When a nearest-neighbor F_C–N_C pair in 4H-SiC (ground-state configuration in each charge state) is calculated with DD-r2SCAN (remark: the pair may not be bound; not checked against measurements), the lowest principal elastic dipole moment at charge +2 and EF = Ev (positive sign: defect expands the lattice) is -8.0 eV, the elastic dipole tensor, middle principal component, q = +2, EF at VBM, positive if the defect expands the lattice is -1.0 eV and the largest eigenvalue of the defect force-dipole tensor at charge +2, with the Fermi level at the valence band edge (positive when the defect expands the lattice) is 15.7 eV.

We ran DFT (r2SCAN) on the Cd_Hf defect in monoclinic HfO2 [#14] (ground-state configuration in each charge state) (remark: not checked against measurements) and found that its lowest principal elastic dipole moment at charge -2 and EF = Ev (positive sign: defect expands the lattice) is 7.0 eV, its elastic dipole tensor, middle principal component, q = -2, EF at VBM, positive if the defect expands the lattice is 9.1 eV and its largest eigenvalue of the defect force-dipole tensor at charge -2, with the Fermi level at the valence band edge (positive when the defect expands the lattice) is 16.7 eV.